First-principles data

4H-SiC [P63mc], Sc on Si's site next to interstitial C, 4H polytype, charge -2, spin 1/2, on the quasi-cubic site of Si, about Cs symmetry by HSE06 => total spin population on the C atoms 0.70 electrons, total spin population on the Sc atoms 0.13 electrons, total spin population on the Si atoms 0.17 electrons
m-zirconium oxide, complex of a substitutional C impurity at the O site and a substitutional Ta impurity at the Zr site, q = 0, S = 1/2, 4-fold coordinated O site with a mean Zr–O distance of 2.21 Å, approximate C1 symmetry by r2SCAN on HSE06 geometries (remark: this charge is never the stable one) => total spin population on the C atoms 0.68 electrons, total spin population on the O atoms 0.21 electrons, total spin population on the Ta atoms -0.01 electrons, total spin population on the Zr atoms 0.12 electrons
diamond (carbon), complex of a Mg substitutional and a Sn substitutional, +1 charge state, S = 1/2, symmetry close to Cs by PBEsol on HSE06 geometries => total spin population on the C atoms 0.96 electrons, total spin population on the Mg atoms 0.02 electrons, total spin population on the Sn atoms 0.02 electrons